{"formula": "TiWAu", "sg": "P-3m1", "xc": "vdW-DF-cx", "mean density of states in a window of roughly ±0.2 eV centred on E_F [states/eV per atom]": 0.875}
{"formula": "tetragonal WPt₂Ni", "sg": "I-4m2", "case": "using the TaPt₂Ni cell parameters", "xc": "r2SCAN", "mean density of states in a window of roughly ±0.2 eV centred on E_F [states/eV per atom]": 0.644, "Fermi velocity averaged over the Fermi surface [10⁵ m/s]": 4.011, "max. atomic spin moment m_s [μ_B]": 0.000, "isotropically averaged Drude plasma energy [eV]": 4.701, "ħω_p,ab [eV]": 5.333, "intraband plasma frequency ω_p (E ∥ c) [eV]": 3.068}
{"formula": "tetragonal ZrTaNb₂Ge₂", "sg": "P4mm", "xc": "LAK", "mean density of states in a window of roughly ±0.2 eV centred on E_F [states/eV per atom]": 0.351}
{"formula": "cubic YPt₄Ag", "sg": "F-43m", "xc": "optB88-vdW", "mean density of states in a window of roughly ±0.2 eV centred on E_F [states/eV per atom]": 0.747}
{"formula": "trigonal barium silicide", "case": "ε_[11-20] = -2.4%, uniaxial", "xc": "LDA+SOC", "mean density of states in a window of roughly ±0.2 eV centred on E_F [states/eV per atom]": 0.323, "Fermi velocity averaged over the Fermi surface [10⁵ m/s]": 5.805}
{"formula": "FeNi2Te4", "sg": "C2/m", "case": "+1% biaxial strain in the (001) plane", "xc": "r2SCAN+rVV10", "mean density of states in a window of roughly ±0.2 eV centred on E_F [states/eV per atom]": 0.709, "ΔE vs. the undeformed cell [meV per atom]": 2.070, "average in-plane stress (tensile positive) [GPa]": 1.695}
{"formula": "tetragonal Fe₂Ni₃Au", "sg": "P4/mmm", "case": "using the Fe₂Ni₃Cu cell parameters", "xc": "MS-PBEl", "mean density of states in a window of roughly ±0.2 eV centred on E_F [states/eV per atom]": 0.590, "spin polarisation near the Fermi level [%]": -51.10, "max. atomic spin moment m_s [μ_B]": 2.680}
{"formula": "Ni2Ga2Sn", "sg": "P-3m1", "case": "-3% biaxial strain in the (0001) plane", "xc": "r2SCAN", "mean density of states in a window of roughly ±0.2 eV centred on E_F [states/eV per atom]": 0.244, "ΔE vs. the undeformed cell [meV per atom]": 18.81, "average in-plane stress (tensile positive) [GPa]": -6.721}